Simulation summary

HSE06 on r2SCAN+rVV10 geometries predicts that t-ZrO2:La (P42/nmc) with 6.25% La on the cation sublattice and 1.56% charge-compensating V_O on the O sublattice (in-plane lattice fixed to the polar phase's (111) plane at -2% biaxial strain, most stable orientation of this phase, one Zr30La2O63 special quasirandom structure) (remark: the same calculation in r2SCAN+rVV10 missed its lab check) has an energy relative to the polar Pca21 film of -19.1 meV per formula unit.
HSE06 on r2SCAN+rVV10 geometries predicts that monoclinic P21/c ZrO2 (coherent with the (101) plane of the polar phase at +1% biaxial strain, in its own most stable orientation) (remark: not checked against measurements) has an energy relative to the polar Pca21 film of 77.1 meV per formula unit.
DFT (r2SCAN) gives Sn:ZrO2 in the antipolar Pbca phase, 6.25 cation% Sn (in-plane lattice fixed to the polar phase's (001) plane at 0% biaxial strain, most stable orientation of this phase, one Zr30Sn2O64 special quasirandom structure) (remark: not checked against measurements) an energy relative to the polar Pca21 film of -5.2 meV per formula unit.
HSE06 on r2SCAN+rVV10 geometries gives nitrogen-doped t-ZrO2 (P42/nmc), anion-site dopant fraction 3.12%, compensating oxygen-vacancy fraction 1.56% of O sites (pseudomorphic to the polar phase's (111) plane biaxially strained by 0%, adopting its own minimum-energy orientation, Zr32O61N2 cell) (remark: the same calculation in r2SCAN+rVV10 missed its lab check) an energy relative to the polar Pca21 film of 18.2 meV per formula unit.
DFT (r2SCAN) gives t-Hf0.5Zr0.5O2:Ba (P42/nmc) with 3.12% Ba on the cation sublattice and 1.56% charge-compensating V_O on the O sublattice (in-plane lattice fixed to the polar phase's (001) plane at -3% biaxial strain, most stable orientation of this phase, one Zr16Hf15BaO63 special quasirandom structure) (remark: the same calculation in r2SCAN+rVV10 missed its lab check; the tetragonal cell is distorted, and is tetragonal only on average) an energy relative to the polar Pca21 film of 18.5 meV per formula unit.
DFT (PBEsol) gives HfO2 (polar orthorhombic Pca2₁) doped with Gd on 6.25% of the cation sublattice and charge-balanced by vacancies on 1.56% of O sites (in-plane lattice fixed to the polar phase's (001) plane at +1% biaxial strain, most stable orientation of this phase, one Hf30Gd2O63 special quasirandom structure) (remark: not checked against measurements) an energy relative to the polar Pca21 film of -5.3 meV per formula unit.
DFT (r2SCAN) predicts that Hf0.5Zr0.5O2 with the tetragonal P42/nmc structure (in-plane lattice fixed to the polar phase's (101) plane at +3% biaxial strain, most stable orientation of this phase, one Hf16Zr16O64 special quasirandom structure) (remark: the same calculation in r2SCAN+rVV10 missed its lab check; the tetragonal cell is distorted, and is tetragonal only on average) has an energy relative to the polar Pca21 film of 9.7 meV per formula unit.
DFT (PBEsol) predicts that HfO2 (polar orthorhombic Pca2₁) doped with La on 6.25% of the cation sublattice and charge-balanced by vacancies on 1.56% of O sites (in-plane lattice fixed to the polar phase's (111) plane at -3% biaxial strain, most stable orientation of this phase, one Hf30La2O63 special quasirandom structure) (remark: not checked against measurements) has an energy relative to the polar Pca21 film of -1.4 meV per formula unit.